DFT results

Formula & Symmetry & Method & Result \\
\hline
monoclinic SrYbF₅ & C2/c, #15 & r2SCAN & Yb-projected spin moment magnitude from a calculation with spin-orbit coupling 0.89 μ_B; total spin magnetic moment with spin-orbit coupling 0.92 μB per formula unit \\
tetragonal UOAt & P4/nmm, #129 & r2SCAN+rVV10 & U-projected spin moment magnitude from a calculation with spin-orbit coupling 2.24 μ_B; total spin magnetic moment with spin-orbit coupling 2.89 μB per formula unit \\
tetragonal Hf₃Mn₂Ni & P4/mmm, #123 & r2SCAN & Mn-projected spin moment magnitude from a calculation with spin-orbit coupling 0.18 μ_B; total spin magnetic moment with spin-orbit coupling 0.18 μB per formula unit \\
Sr2Y3Sn4 & P21/c & r2SCAN & Y-projected spin moment magnitude from a calculation with spin-orbit coupling 0.12 μ_B; total spin magnetic moment with spin-orbit coupling 0.94 μB per formula unit \\
BaYBi & I4/mmm & r2SCAN+rVV10 & Y-projected spin moment magnitude from a calculation with spin-orbit coupling 0.42 μ_B; total spin magnetic moment with spin-orbit coupling 1.05 μB per formula unit \\
tetragonal Ti₂TaPd₉ & P4/mmm, #123 & r2SCAN & Ti-projected spin moment magnitude from a calculation with spin-orbit coupling 0.52 μ_B \\
tetragonal CeMgSn₂ & I-42m, #121 & r2SCAN & Ce-projected spin moment magnitude from a calculation with spin-orbit coupling 0.92 μ_B; total spin magnetic moment with spin-orbit coupling 0.95 μB per formula unit \\
C18H20B2F6MnN12Sb & P-1 & r2SCAN+rVV10 & Mn-projected spin moment magnitude from a calculation with spin-orbit coupling 1.61 μ_B; total spin magnetic moment with spin-orbit coupling 2.00 μB per formula unit \\
cubic MnCoRuSn & F-43m, #216 & r2SCAN & Mn-projected spin moment magnitude from a calculation with spin-orbit coupling 3.70 μ_B; Co-projected spin moment magnitude from a calculation with spin-orbit coupling 1.44 μ_B \\
cubic Ba₄MnSb₃O₁₂ & Im-3m, #229 & r2SCAN+U & Mn-projected spin moment magnitude from a calculation with spin-orbit coupling 4.19 μ_B \\
YbAcS3 & Cmcm & r2SCAN & Yb-projected spin moment magnitude from a calculation with spin-orbit coupling 0.66 μ_B \\
hexagonal La₃Y₂Sn₃ & P6₃/mcm, #193 & r2SCAN & La-projected spin moment magnitude from a calculation with spin-orbit coupling 0.21 μ_B; Y-projected spin moment magnitude from a calculation with spin-orbit coupling 0.24 μ_B; total spin magnetic moment with spin-orbit coupling 2.55 μB per formula unit \\
monoclinic FeSnWO₆ & C2/c, #15 & r2SCAN+U & Fe-projected spin moment magnitude from a calculation with spin-orbit coupling 3.49 μ_B \\
tetragonal Hf₄FeSi & P4/mcc, #124 & r2SCAN & Fe-projected spin moment magnitude from a calculation with spin-orbit coupling 2.08 μ_B; total spin magnetic moment with spin-orbit coupling 0.90 μB per formula unit \\
rhombohedral Nb₃V₃Sn₂ & R32, #155 & r2SCAN & Nb-projected spin moment magnitude from a calculation with spin-orbit coupling 0.24 μ_B; V-projected spin moment magnitude from a calculation with spin-orbit coupling 1.00 μ_B; total spin magnetic moment with spin-orbit coupling 2.46 μB per formula unit \\
Ce2PuZrN4 & P2/m & r2SCAN & Pu-projected spin moment magnitude from a calculation with spin-orbit coupling 3.90 μ_B \\